We ran r2SCAN on RbPtGe2 (space group Cmcm, no. 63) and found that its asymmetry parameter η of the Ge EFG tensor is 0.57. We ran r2SCAN on RhIr2Al8 (space group Immm, no. 71) and found that its asymmetry parameter η of the Rh EFG tensor is 0.10, its electric field gradient V_zz at Ir is -11.0 ×10²¹ V/m², its asymmetry parameter η of the Ir EFG tensor is 0.89, its absolute value of eQV_zz/h at the iridium nucleus is 217 MHz and its highest nuclear quadrupole resonance frequency of iridium is 122 MHz. We ran r2SCAN on Y2MnPt3Al4 (space group P-4m2, no. 115) and found that its asymmetry parameter η of the Mn EFG tensor is 0.77. When CoNiIr2 (space group C2/m) is calculated with r2SCAN, the asymmetry parameter η of the Ni EFG tensor is 0.61. We ran r2SCAN+rVV10 on Y3SbS (space group Cmcm) and found that its asymmetry parameter η of the Sb EFG tensor is 0.29, its electric field gradient V_zz at S is -2.45 ×10²¹ V/m² and its asymmetry parameter η of the S EFG tensor is 0.82. When Ba2YMoO6 (space group P21/c, no. 14) is calculated with r2SCAN+U, the asymmetry parameter η of the Y EFG tensor is 0.44. We ran r2SCAN on Au2InBi (space group Pm, no. 6) and found that its asymmetry parameter η of the Bi EFG tensor is 0.63. When Li6IrO6 (space group R-3, no. 148) is calculated with r2SCAN, the asymmetry parameter η of the Li EFG tensor is 0.50, the electric field gradient V_zz at Ir is 0.59 ×10²¹ V/m² and the asymmetry parameter η of the Ir EFG tensor is 0.00. When ZrTaIr2 (space group Pmma, no. 51) is calculated with r2SCAN, the asymmetry parameter η of the Ta EFG tensor is 0.23. When MnPtSi (space group Pnma, no. 62) is calculated with r2SCAN, the asymmetry parameter η of the Mn EFG tensor is 0.20, the electric field gradient V_zz at Pt is -6.65 ×10²¹ V/m² and the asymmetry parameter η of the Pt EFG tensor is 0.67. When FePd4Pt3 (space group Pmmn) is calculated with r2SCAN, the asymmetry parameter η of the Fe EFG tensor is 0.06. We ran r2SCAN on LiIrF6 (space group R-3) and found that its asymmetry parameter η of the Li EFG tensor is 0.34, its electric field gradient V_zz at Ir is 45.4 ×10²¹ V/m² and its asymmetry parameter η of the Ir EFG tensor is 0.10.